methylated amorphous SiO2 (a model of SiOCH), with 2.8 Si-CH3 and 1.4 OH per nm², reaction O-H* + Ru(EtCp)2 → O-Ru(EtCp)* + EtCpH (Ru(EtCp)2 = bis(ethylcyclopentadienyl)ruthenium) at a full inhibitor layer of methanesulfonic acid (bound by MeSO3H + OH* → CH3SO3* + H2O; 0.7 per nm²), 1.45 nm² cell, gas at 10 Pa by transition-state theory on r²SCAN+rVV10 (remark: not checked against measurements; one patch of a glass that a learned potential made; the slab may have a lower form; with estimated vibrations) → log10[k<sub>des</sub>(product) (s⁻¹)] at 250 °C 6.8, log10 of the fraction of impinging molecules that react at 250 °C -22.6